First-principles data

compound; space group; case; theory; result
CoGe4; P3121; -; SevenNet-0 (machine-learned potential); lowest zone-center optical phonon frequency (negative if imaginary) 51.32 cm^-1
Cd2InSbO6; R3; on the lattice of Mg2InSbO6; DFT-PBEsol; "elastic stiffness constant C33 269.1 GPa; elastic stiffness constant C44 76.48 GPa; ν (Hill average) 0.389; aggregate compressional wave velocity VP 6.556 km s⁻¹; polycrystalline transverse sound velocity 2.796 km s⁻¹; elastic Debye temperature θD 419.8 K"
Ta6Mo; I4/mmm, no. 139; at 3 gigapascals; LDA (VWN); computed Eg 0.00 eV
CdPd5Zn2; P4/mmm, no. 123; -; MACE-MPA-0 (machine-learned potential); "Voigt–Reuss–Hill shear modulus 43.58 GPa; VRH Young's modulus 117.5 GPa; highest Γ-point phonon frequency of the simulation cell 208.4 cm^-1; energy relative to the ordered I4/mmm structure -26.18 meV per atom; ν (Hill average) 0.349; aggregate compressional wave velocity VP 4.267 km s⁻¹"